crystal; space group; system; theory; remark; result
monoclinic HfO₂; P2₁/c, monoclinic; La_Hf–Nb_Hf pair, charge -1, spin 1/2, about C1 symmetry, nucleus: O with 1 Hf at 2.01 Å, 1 Nb at 2.02 Å and 1 La at 2.39 Å, 2.02 Å from the atom with the most spin; PBEsol on HSE06 geometries; -; "Fermi contact hyperfine coupling a_iso of ¹⁷O 4.50 MHz; anisotropic part b of the ¹⁷O hyperfine interaction (A∥ = a_iso + 2b) -4.44 MHz; ¹⁷O quadrupolar coupling constant CQ -1.77 MHz; spin density integrated over the atom's Voronoi cell 0.043 electrons"
sapphire (Al₂O₃); -; La_Al–La_Al pair, charge -1, spin 1/2, about C1 symmetry, nucleus: O with 3 Al at 1.79 to 1.98 Å and 1 La at 2.20 Å, 2.2 Å from the atom with the most spin; DD-PBE0 on HSE06 geometries; -; "Fermi contact hyperfine coupling a_iso of ¹⁷O -44.9 MHz; anisotropic part b of the ¹⁷O hyperfine interaction (A∥ = a_iso + 2b) -6.50 MHz; ¹⁷O quadrupolar coupling constant CQ 3.77 MHz; spin density integrated over the atom's Voronoi cell 0.098 electrons"
monoclinic ZrO2; P21/c; La on Zr's site next to Ta on Zr's site, charge -1, spin 1/2, about C1 symmetry, nucleus: O with 3 Zr at 2.09 to 2.36 Å, 1 Ta at 2.23 Å and 1 O at 2.39 Å, 2.23 Å from the atom with the most spin; r2SCAN on HSE06 geometries; in a test radical the isotropic part was over 25% off the all-electron value; "Fermi contact hyperfine coupling a_iso of ¹⁷O -2.84 MHz; anisotropic part b of the ¹⁷O hyperfine interaction (A∥ = a_iso + 2b) -3.01 MHz"
ordered Hf₀.₅Zr₀.₅O₂; Pc, monoclinic; Al_Hf–F_O pair, polar orthorhombic phase, Hf and Zr in alternate (001) planes, charge +1, spin 1/2, on the O site with 2 Hf and 1 Zr at a mean 2.11 Å, about C1 symmetry, nucleus: O with 2 Hf at 2.01 to 2.20 Å and 1 Zr at 2.16 Å, 2.72 Å from the atom with the most spin; PBEsol on HSE06 geometries; a lower, rearranged state exists; "Fermi contact hyperfine coupling a_iso of ¹⁷O -3.80 MHz; anisotropic part b of the ¹⁷O hyperfine interaction (A∥ = a_iso + 2b) -9.60 MHz; ¹⁷O quadrupolar coupling constant CQ 1.43 MHz; spin density integrated over the atom's Voronoi cell 0.059 electrons"